DFT results

wurtzite AlN (space group P6₃mc), Sb on the Al site, N_defect = 1e20 cm^-3, charge state -2, free-carrier scattering omitted by PBEsol (partly with r2SCAN force constants) + T-matrix and Boltzmann transport (remark: the same calculation in r2SCAN missed its lab check on dopants that give free carriers; the defect's scattering is probably a little low; from a small supercell, whose images affect the defect strongly) -> phonon thermal conductivity normal to the c-axis at 300 K 70.2 W m-1 K-1, lattice contribution to the thermal conductivity in the c direction at 300 K 77.8 W m-1 K-1
Si-doped Σ9 (221)[11̄0] symmetric tilt grain boundary of fcc Rh, X_Rh substitutional at the GB, distance to GB plane 3.6 Å, one X atom per 0.87 nm² by r2SCAN (remark: this method missed its lab check) -> segregation energy relative to a substitutional site in bulk Rh (negative = favorable segregation) -0.04 eV
H₃O⁺-mediated Ga–O bond hydrolysis in Ga(OH)₂(H₂O)–OGa(OH)₂(H₂O) (Ga₂O₃ cluster model) in aqueous solution, 1 M etchant, +3 explicit H2O, hydrolytic cleavage by PBE0-D3(BJ)/SMD//B3LYP-D4 (remark: this method missed its lab check; includes the metal's uptake of water; the metal may hold too few waters; forms with a further bridge, which can be much lower, were left out) -> G(reactant complex) − G(separated reactants) at 25 °C -13.4 kJ/mol, G(TS) − ΣG(isolated reactants) for Ga–O bond cleavage at 25 °C 16.4 kJ/mol, relative Gibbs energy of the post-reaction complex (25 °C, separated reactants as zero) -11.1 kJ/mol
non-crystalline Si₃N₄ with 4.3 surface NH₂ and 4.3 surface NH per square nanometer, reaction N-H* + Ru(EtCp)2 → N-Ru(EtCp)* + EtCpH (Ru(EtCp)2 = bis(ethylcyclopentadienyl)ruthenium) at a full inhibitor layer of acetic acid (bound by AcOH + NH2* → C2H3O2* + NH3; 4.3 per nm²), surface cell area 1.16 nm², p = 10 Pa by transition-state theory on rev-vdW-DF2//r2SCAN+rVV10 (remark: not checked against measurements; a spectator ligand has slipped on or left its metal; its edge-sharing tetrahedra may be unusually reactive; one patch of a glass that a learned potential made; the slab has a lower form; with estimated vibrations) -> log10 of the site-normalized net reaction rate in s⁻¹ at 150 °C, with competing channels neglected -28.0, log10 of the site-normalized net reaction rate in s⁻¹ at 250 °C, with competing channels neglected -23.0, log10 of the site-normalized net reaction rate in s⁻¹ at 350 °C, with competing channels neglected -19.5
SiO₂(101) (α-cristobalite) with a surface Cl density of 4.9 nm⁻², recoil ejection of Cl from the surface, T = 0 K, cell area A = 1.63 nm², E_recoil = 5.918 eV, outward and ⊥ surface, outermost Cl bound to 1 surface Si, single trajectory by r2SCAN molecular dynamics -> pull-back force on Cl at 9.56 fs 3.44 eV/Å, pull-back force on Cl at 21.3 fs 3.06 eV/Å, pull-back force on Cl at 36.59 fs 2.32 eV/Å, pull-back force on Cl at 54.59 fs 1.13 eV/Å, pull-back force on Cl at 84.59 fs 0.53 eV/Å
gaseous AlCl2(NSi2H6)⁻, doublet, anion of: dichloro(disilylamido)aluminium by ωB97X-D3(BJ) -> Al Hirshfeld charge 0.18 e, lowest Hirshfeld (stockholder) charge at any one chlorine centre -0.34 e, maximum Hirshfeld partial charge among the Cl atoms -0.32 e, Hirshfeld charge on the disilylamido ligand -0.53 e, Hirshfeld Nα − Nβ for the Al atom 0.73, lowest Hirshfeld atomic spin density among the Cl atoms 0.07
amorphous indium gallium zinc oxide with an atomic ratio of In:Ga:Zn = 1:1:2, O vacancy holding one H (charge 0; as H on metal; the missing O was bonded to 1 In and 2 Zn; nearest metals Zn at 1.8 Å, Zn at 2.2 Å, Zn at 2.8 Å, In at 3.0 Å and Zn at 3.3 Å) by HSE06 (remark: not checked against measurements; a learned potential made the glass; it may ionize in a larger cell) -> ΔE vs. the mean of the q+1 and q−1 charge states (state q never stable if ΔE > 0) 0.29 eV
the gas-phase dissociation FeBr → Fe + Br by CCSD(T)//ωB97X-D3(BJ) (remark: not checked against measurements; includes a large, rough spin-orbit shift; a ground state's spin is unsure) -> bond dissociation energy at 0 K 2.83 eV
am-InGaZnO₄, In atom (bonded to 6 O; 3.15 Å from the defect) at interstitial H (charge +1; as a hydroxyl; nearest metals Ga at 2.5 Å, In at 2.7 Å, In at 2.8 Å, Ga at 3.1 Å and In at 3.1 Å) by r2SCAN (remark: not checked against measurements; a learned potential made the glass; without the cell's charged background, about 0.2 eV higher per unit of positive charge; with the core hole its sign may differ) -> initial-state In 1s core-level binding energy shift relative to the In average in the defect-free film 0.22 eV, initial-state chemical shift of the In 1s XPS binding energy from the same atom's defect-free value -0.01 eV
gaseous c-C4H7F⁺, doublet, cation of: fluorocyclobutane by ωB97X-D3(BJ) -> zero-point vibrational energy 2.744 eV
surface reaction RuCl₂(CO)₃* + H* → RuCl(CO)₃* + HCl* on the Ru/Si-terminated (110) surface of CsCl-type RuSi by harmonic transition-state theory on RPBE//rev-vdW-DF2 -> log10 k_fwd (s⁻¹ per site, unit coverages) at 200 °C 4.5, log10 k_fwd (s⁻¹ per site, unit coverages) at 300 °C 6.1, log10 k_fwd (s⁻¹ per site, unit coverages) at 400 °C 7.2, log₁₀(k_−1/s⁻¹), reverse step, per site with θ = 1 for each reacting adsorbate, T = 300 °C 8.5
amorphous indium gallium zinc oxide with an atomic ratio of In:Ga:Zn = 2:1:2, O atom (bonded to 2 In, 1 Ga and 1 Zn; 2.67 Å from the defect) at an O vacancy holding one H (charge -1; as H on metal; the missing O was bonded to 2 Ga and 1 Zn; nearest metals Zn at 1.7 Å, Ga at 1.8 Å, Ga at 2.6 Å, Zn at 2.9 Å and In at 3.2 Å) by HSE06 on r2SCAN geometries (remark: such values missed their lab check; a learned potential made the glass; it may ionize in a larger cell; metals trap two of the electrons, and in HSE06 such forms are almost never as stable as charge +1; includes a lasting rearrangement of the glass) -> NQCC C_Q for ¹⁷O 2.52 MHz
first intermediate in the aqueous cleavage of the Si-Ge bond of SiH(GeH3)(SiH3)-GeH3 (a cluster model of SiGe) by water, 3 further explicit waters, in pure water, associative path; at this point: adduct by ωB97M-V/SMD//B3LYP-D4 -> Wiberg index of the scissile Si–Ge bond to the leaving group 0.36, q_IAO(central Si) 0.59 e, IAO charge q(Ge) of the leaving atom -0.20 e, Wiberg bond index of the newly formed Si–O bond 0.55
Rh + Hg system (two neutral atoms in free space), ΔE = E_pair − ΣE_atom, lowest electronic state identified by scalar-relativistic LDA (remark: not checked against measurements) -> interaction energy at a separation of 0.4 Å 8050.6 eV, interaction energy at a separation of 0.45 Å 5602.8 eV, interaction energy at a separation of 0.5 Å 4011.2 eV, interaction energy at a separation of 0.6 Å 2207.4 eV, interaction energy at a separation of 0.7 Å 1271.7 eV, interaction energy at a separation of 0.8 Å 745.2 eV
reaction of H₂F₃⁻(aq) with the low-k SiOCH model cluster Si(CH₃)(OH)₂-OSiH₃ that cleaves the Si–O bond, 3 additional explicit water molecules, 1 M etchant, associative mechanism by r2SCAN-D4/SMD//B3LYP-D4 (remark: this method missed its lab check) -> relative Gibbs energy of the post-reaction complex (25 °C, separated reactants as zero) 3.1 kJ/mol
fragmentation of surface-bound Mo(HCl)(NH)Cl₂ into surface-bound Mo(NH)Cl₂ and HCl on the (001) face of beta-Mo₂N terminated by molybdenum and nitrogen by RPBE//rev-vdW-DF2 (remark: this method puts whole depositions too far uphill) -> surface reaction energy ΔE, each adsorbate in its own cell -0.12 eV
Al/Rh-terminated RhAl(110) with adsorbed RhF₄ by rev-vdW-DF2 (remark: this method missed its lab check on binding energies) -> harmonic Gibbs free energy of adsorption at 10 Pa and 200 °C -5.09 eV, harmonic Gibbs free energy of adsorption at 10 Pa and 300 °C -4.80 eV, harmonic Gibbs free energy of adsorption at 10 Pa and 400 °C -4.52 eV
aminated monoclinic HfO2(001), with 3.8 bridging NH2 and 3.8 bridging OH per nm², reaction N-H* + MoO2Cl2 → N-MoO2Cl* + HCl (first ligand exchange), periodic surface cell, 1.06 nm² by transition-state theory on rev-vdW-DF2//r2SCAN+rVV10 (remark: r2SCAN+rVV10 missed its lab check on barriers; a higher saddle may lie on the way; a lower path may exist; the products lie above the transition state) -> log10(rate/s⁻¹) per free site from the gas at 1 Torr, 300 °C 1.8, log10(rate/s⁻¹) per free site from the gas at 1 Torr, 400 °C 1.6, lg(k/s⁻¹), adsorbed state → TS, at 100 °C -4.3, lg(k/s⁻¹), adsorbed state → TS, at 200 °C -0.5, lg(k/s⁻¹), adsorbed state → TS, at 300 °C 2.0, lg(k/s⁻¹), adsorbed state → TS, at 400 °C 3.7
aqueous cleavage of the Si-O bond of Si(OH)F2-OSiH3 (a cluster model of SiO2) by water (helped by NH4⁺), 3 additional explicit water molecules, 1 M etchant, associative mechanism by ωB97M-V/SMD//B3LYP-D4 (remark: this method missed its lab check) -> E_elec(RC) rel. to isolated reactants -41.7 kJ/mol, electronic energy of TS1 (Si–O bond formation) relative to the isolated reactants -30.8 kJ/mol, ΔEel (separated reactants → INT1 adduct) -41.0 kJ/mol, electronic energy of TS2 (H transfer) relative to the separated reactants -28.7 kJ/mol, relative electronic energy of the second intermediate (adduct, separated reactants set to zero) -41.8 kJ/mol, electronic energy of the third transition state (hydrogen transfer) with respect to the separated reactants -17.6 kJ/mol
SH⁻ formation from Si(SH)₃ by gas-phase DEA with loss of neutral Si(SH)₂ by ωB97M-V//ωB97X-D3(BJ) (remark: not checked against measurements) -> thermodynamic threshold (T = 0 K) -0.45 eV
gas-phase reaction Fe(C2H4)(CO)4 → Fe(C2H4)(CO)3 + CO by PBE0-D3(BJ) -> R(Fe-C_LG) in the reactant, LG = leaving group 1.793 Å, Σ(Wiberg-Mayer bond orders) to the leaving ligand 0.76, relaxed stretching force constant of the bond being broken 275 N/m, sum of Bader atomic charges over the leaving ligand in the reactant -0.12 e, De to unrelaxed fragments 245 kJ/mol
regular O atom near the interface of SiO2 on the polar faces of 4H-SiC, 0.9 Å into the amorphous SiO2 from interface 1, the Si face, (0001), of 4H-SiC against SiO2, total charge +1, reaction: H in a bond of the channel → H on the interface's O by HISS (remark: one path at one site in one model; not checked against measurements) -> ΔE‡ (forward) 0.71 eV, activation energy for the reverse reaction, Ea,r 1.71 eV, ΔE_rxn -1.00 eV
amorphous indium gallium zinc oxide with an atomic ratio of In:Ga:Zn = 3:1:2, In atom (bonded to 6 O; 3.92 Å from the defect) at an O vacancy (charge 0; the missing O was bonded to 2 In, 1 Ga and 1 Zn; nearest metals In at 1.5 Å, In at 1.7 Å, Ga at 2.3 Å, Zn at 2.9 Å and Ga at 3.4 Å) by HSE06 on r2SCAN geometries (remark: such values missed their lab check, which had only other elements; a learned potential made the glass; includes a lasting rearrangement of the glass) -> ¹¹⁵In NMR quadrupolar coupling parameter C_Q 259 MHz
TaN (tantalum nitride) (space group P6̄m2), Ru diffusion via vacancies, substitutional on the N site, paired with V_N by r2SCAN -> Bader charge on Ru in the most stable configuration -1.45 e, Ru magnetic moment in the lowest-energy configuration 0.0 μB, relaxation volume in the lowest-energy state 15.4 Å^3, shortest Ru-N distance in the lowest-energy state 2.23 Å, shortest Ru-Ta distance in the lowest-energy state 2.26 Å